Calculated properties

| formula | space group | system | method | remark | result |
|---|---|---|---|---|---|
| amorphous GaZnO_x (Ga/Zn = 1/5) | - | O atom (of a hydroxyl; neighbours Zn at 2.02 Å (which has 4 O), Zn at 2.06 Å (5 O), Zn at 2.06 Å (4 O); H at 0.975 Å; 0.97 Å from the defect) at interstitial H (charge +1; as a hydroxyl; nearest metals Zn at 2.4 Å, Zn at 2.4 Å, Zn at 2.5 Å, Zn at 2.6 Å and Zn at 2.8 Å) | DFT-r2SCAN | such values missed their lab check; a learned potential made the glass; includes a lasting rearrangement of the glass | C_Q(¹⁷O) -5.96 MHz; quadrupolar asymmetry parameter ηQ 0.17 |
| amorphous InGaZnO_x (In/Ga/Zn molar ratio 1/3/6) | - | O atom (bonded to 1 In, 1 Ga and 2 Zn; 3.55 Å from the defect) at interstitial H (charge +1; as a hydroxyl; nearest metals Zn at 2.2 Å, Zn at 2.4 Å, Ga at 2.4 Å, In at 2.7 Å and Zn at 2.8 Å) | DFT-r2SCAN | not checked against measurements; a learned potential made the glass; without the cell's charged background, about 0.2 eV higher per unit of positive charge; with the core hole its sign may differ | initial-state O 1s core-level binding energy shift relative to the O average in the defect-free film 0.26 eV; ΔEB(O 1s, initial state) with respect to the same site in the defect-free cell 0.11 eV |
| all-amorphous SiO2-on-InGaZnO4 stack | - | O atom (bonded to 1 H at 1.02 Å, 1 Si at 1.67 Å and 1 In at 2.20 Å; bonded to the added H; 1.7 Å into the amorphous SiO2 from the interface) at an O vacancy with added H (charge +1; 1.3 Å into the amorphous SiO2 from the interface) in a stack | HSE06 ΔSCF | atoms' shifts narrowly missed their lab check; one small model of the interface; includes a wider rearrangement of the stack; atoms move off their sites; the passivant doesn't stay bonded at the defect; a lower structure may be missing; includes this model's interface dipole | ΔEB(O 1s) referenced to the average line position inside the a-InGaZnO4 layer without the defect 2.51 eV |
| [Bi(C4H3O6)(H2O)3]⁰(aq) | - | roughly octahedral, singlet, ligand bound by 1 alcohol O and 2 carboxyl O, protonated at alcohol O; ligand, in any protonation state: L-tartrate | B3LYP-D4/C-PCM with 12 explicit outer waters | - | mean bond length from Bi to the ligand's alcohol O 2.210 Å; average bond distance between Bi and the carboxyl O of the ligand 2.379 Å; mean Bi–O(H2O) bond length 2.530 Å; H-bond count with outer waters (solute as donor) 5; number of H-bonds accepted from outer-shell waters 6 |
| slab of Ge(100)-(2×1) with one OH and one H bonded to every dimer, OH lining one side of the row and H the other | - | etch step (*Ge)2(*GeH)Ge(OH) + HCl(g) → (*Ge)(*GeH)GeCl(OH) + *GeH (HCl breaking the Ge-Ge back bond), at the Ge initially bonded to O at 1.80 Å and to Ge at 2.44, 2.45 and 2.52 Å, breaking its 2.45 Å bond, 1.28 nm² cell | RPBE//r2SCAN+rVV10 | not checked against measurements | ΔE (separated reactants → product) 0.39 eV; reaction energy ΔE at the best site identified (product minus isolated reactants) 0.32 eV |
| 4H-SiC | P63mc | Al on Si's site next to Be on Si's site, 4H polytype, charge -1, spin 1, on the hexagonal site of Si and the hexagonal site of Si, about C1 symmetry, nucleus: Al with 4 C at 1.96 to 2.01 Å, part of the defect, 3.63 Å from the atom with the most spin | DFT-HSE06 | the ground state is unsure; rough, as it's sensitive to the k-mesh; the isotropic part lacks core polarization | a_iso(²⁷Al) -11.5 MHz; ²⁷Al anisotropic hyperfine constant b (A∥ = a + 2b) 4.88 MHz |
| monoclinic ZrO2 | P21/c | carbon–silicon complex (C_O–Si_Zr), charge +1, spin 1/2, on the O site with 4 Zr at a mean 2.21 Å, about C1 symmetry, nucleus: Zr with 7 O at 2.02 to 2.31 Å, 3.21 Å from the atom with the most spin | PBEsol on HSE06 geometries | this charge is never the stable one | ⁹¹Zr quadrupole coupling constant CQ -37.2 MHz; Voronoi spin population of the atom 0.012 electrons |
| an O vacancy with added H and F near the interface of amorphous Al2O3 on amorphous InGaZnO4 | - | 5.1 Å into the amorphous Al2O3 from interface 1 | TASK | one site in one model; one charge is only metastable; the same calculation in HSE06 missed its lab check | (+2/+1) charge transition level above the VBM of amorphous InGaZnO4 4.77 eV; (+2/0) charge transition level above the VBM of amorphous InGaZnO4 2.58 eV |
| pre-reaction complex of the gas-phase ligand exchange WH3Cl2 + BH3 → WH4Cl + BH2Cl | - | in the doublet electronic state | ωB97X-D3(BJ) | a structure keeps a stray imaginary mode | net spin population on the first reactant fragment 0.99 |
| AlN(0001) with OH (θ = 3/4) and H2O (θ = 1/4) coadsorbed on separate top-layer Al atoms | - | reacted SiH2Cl2 (split into ClH2Si (on O) and Cl (with no bond to the surface)), adsorption density 1.00 nm⁻² | r2SCAN on r2SCAN+rVV10 geometries | the slab has an unscreened polarization field; the surface is metastable, as it has a lower form; other products may be lower | vacuum level (VL) shift due to the adsorbate, referenced to the adsorbate-free surface 1.08 eV |
| a Si dangling bond (backed by three O) near the interface of SiO2 on Si0.75Ge0.25(001) strained to Si | - | 3.6 Å into the amorphous SiO2 from interface 2, total charge 0, reaction: Si-H + NH3 → Si-NH2 + H2 | RPBE | one path at one site in one model; the products have a lower arrangement; not checked against measurements | reverse energy barrier 1.51 eV |
| amorphous InGaZnO4 | - | reaction Zn-O + NH3 → Zn-NH2 + H-O of one molecule with one Zn-O bond, at one 1.97 Å bond picked for a low transition state, with the attacked Zn bonded to 5 O, and the leaving O to 2 Zn, 1 Ga and 1 In at angles of 91°, 104° and 148° to the bond | PBE0-D3(BJ) on r2SCAN+rVV10 geometries | a learned potential made the glass | calculated band gap Eg at Γ of the pristine host (no molecule present) 3.34 eV; calculated Eg(Γ) of the cell in the reactant complex 3.34 eV |
| TaC | Fm-3m | gallium atom occupying a tantalum lattice site (Ga_Ta) | DFT-r2SCAN | - | QTAIM atomic charge q(Ga) 1.48 e; local magnetic moment on Ga 0 μ_B; d_min(Ga-C) 2.22 Å |
| one nitrogen atom introduced into the amorphous Ru37Ta37N26 structure | - | in one cell, at the highest saddle of the easiest endless path, with nearby atoms Ru 1.90, Ru 1.90, Ru 2.13, Ta 2.15, Ta 2.46 Å away, without zero-point energy | PBEsol on rescaled r2SCAN geometries | not checked against measurements; exchange with the host's own atoms wasn't searched, and may be easier; for H in metallic glasses such barriers are mostly above the measured ones; a learned potential made the glass | per-atom permeation barrier relative to gaseous N2 0.66 eV; activation barrier for diffusion 1.85 eV |
| BN | F-43m | carbon–oxygen complex (C_B–O_N), charge +1, spin 1/2, about C3v symmetry, nucleus: B with 1 O at 1.53 Å and 3 N at 1.53 to 1.55 Å, 2.91 Å from the atom with the most spin, mean of 3 alike | r2SCAN on HSE06 geometries | in a test radical the isotropic part was over 25% off the all-electron value | isotropic ¹¹B hyperfine coupling constant -1.28 MHz; dipolar hyperfine coupling T of ¹¹B (A∥ = a_iso + 2T) 1.07 MHz |
| sphalerite-structure AlN:(Li,Hf) with 4.17 at.% Li and 8.33 at.% Hf relative to all cations | - | zero stress, one Al42Hf4Li2N48 special quasirandom structure (SQS) | HSE06 on r2SCAN+rVV10 geometries | this method missed its lab check | calculated electronic band gap (counting any defect levels) 2.6 eV |
| cubic BAs | F-43m | nickel atom occupying a boron lattice site (Ni_B), net magnetization 2 μB (q = -1), 1 μB (q = -2) | HISS | from an extrapolated curve; such barriers missed their lab check, and real ones can be far lower | classical activation energy for electron capture at charge -1, from the CC diagram 0.16 eV |
| GaP | - | oxygen–hydrogen complex (O_P–H_i), charge 0, C3v symmetry, local vibrational mode: the 4th highest of 4, in a phonon gap | DFT-r2SCAN | its lab check passed, but had no case like this; the cell may be too small | harmonic ¹⁶O → ¹⁸O isotope shift for the defect O atom -14.4 cm-1 |
| unsupported (100) nanosheet comprising 6 cationic layers of orthorhombic Pca21-Hf0.5Zr0.5O2 | - | c-axis polar, Hf and Zr planes alternating, 1×2 supercell, no adsorbates, 2 Nd replacing Hf plus 1 O vacancy per 51 Å² cell, dopants in the mid-film layers | r2SCAN+rVV10 | not checked against measurements; the doped film is only metastable | mean change on doping in the bond vectors of cation layer 1, counted from the face with the higher vacuum level before doping 0.21 Å; mean change on doping in the bond vectors of cation layer 2, counted from the face with the higher vacuum level before doping 0.54 Å; mean change on doping in the bond vectors of cation layer 3, counted from the face with the higher vacuum level before doping 0.54 Å; mean change on doping in the bond vectors of cation layer 4, counted from the face with the higher vacuum level before doping 0.15 Å; mean change on doping in the bond vectors of cation layer 5, counted from the face with the higher vacuum level before doping 0.05 Å; mean change on doping in the bond vectors of cation layer 6, counted from the face with the higher vacuum level before doping 0.03 Å |
| V_O near an interface of Hf0.5Zr0.5O2/SiO2/Si(001) | - | 0.6 Å into the amorphous SiO2 from interface 2, the first interface of SiO2 with Hf0.5Zr0.5O2, at a site bonded to 2 Si | DFT-r2SCAN | one site in one model; one charge is only metastable; the carrier is trapped on other atoms nearby; not converged with the cell's size; the same calculation in HSE06 missed its lab check | ε(+1/0) − E_VBM, Si -1.84 eV |
| ruthenium thermal ALD on the Ru(10-11) surface by alternating Ru(Me-amd)2(CO)2 and N2H4 pulses | - | doses: 10 Pa for 2 s then 100 Pa for 10 s, with 5 s purges, Me-amd: N,N'-dimethylacetamidinate | a mean-field microkinetic model on r2SCAN+rVV10//rev-vdW-DF2 (worse than guessing on published processes) | this model missed its lab check; the precursor already loosens a ligand as it lands; the model has no sink for the precursor's carbon, so any that stays limits growth; self-limited growth, with solid C favoured | net Ru GPC at 300 °C 3.2 atoms/nm² |
| clean Cu(110) surface | - | band of the rock of CH3 bonded to Si (mixed with the antisymmetric Si-C stretch of CH3 bonded to Si; the lower in wavenumber of 2 such; 4 modes per cell) at the reacting site after the step SiMe3(NMe2) → SiMe3* + NMe2*, 1.1 nm² surface cell | r2SCAN+rVV10 | not checked against measurements; the product may have lower forms | infrared band strength per cell for out-of-plane polarisation 0.8 km/mol |
| bare, unpassivated NiSi(010) (space group No. 62, Pnma setting, b shortest) | - | C atom (bonded to H and 2 C, and to Si of the surface) of intact adsorbed CoCp2, adsorption density 0.89 nm⁻² | RPBE ΔSCF on r2SCAN+rVV10 geometries | its lab check passed, but had no case like this; the thin slab distorts; the surface is metastable, as it has a lower form; partly dissociated, with a bond stretched by over 18%; a bond of the surface opens | C 1s binding energy (referenced to the Fermi level, calibrated to one measured line) 284.29 eV |
| amorphous In-Ga-Zn oxide (In:Ga:Zn = 3:1:1) | - | Ga atom (bonded to 4 O; 3.48 Å from the defect) at interstitial H (charge +1; as a hydroxyl; nearest metals Zn at 2.4 Å, In at 2.6 Å, In at 2.7 Å, In at 2.8 Å and In at 3.4 Å) | DFT-r2SCAN | such values missed their lab check; a learned potential made the glass; the sign means little, as η is near 1 | quadrupole interaction constant C_Q of the ⁷¹Ga nucleus -19.0 MHz; quadrupolar asymmetry parameter ηQ 0.92 |